Within transition-state theory on optB88-vdW//r²SCAN+rVV10 (no better than guessing on published processes), the initial uptake of tricarbonyl(trimethylenemethane)ruthenium after the inhibitor hexafluoroacetylacetone (enol) (100 Pa; a full layer wherever it stays) on bare TiN(100) versus amorphous Si3N4 with 4.3 NH2 and 4.3 NH per nm² (precursor at 10 Pa) (remark: r2SCAN+rVV10 missed its lab check on sticking probabilities; first steps on ideal surfaces, not a film's selectivity; one patch of a glass that a learned potential made; the slab has a lower form; this approach missed its lab check on selectivity; uptake on Si3N4 may be too low; uptake on TiN(100) may be too low) is found to have a log10 of the uptake rate on TiN(100) over that on Si3N4 (150 °C) of -24.9, a log10 of the uptake rate on TiN(100) over that on Si3N4 (250 °C) of -20.6 and a log10 of the uptake rate on TiN(100) over that on Si3N4 (350 °C) of -17.6.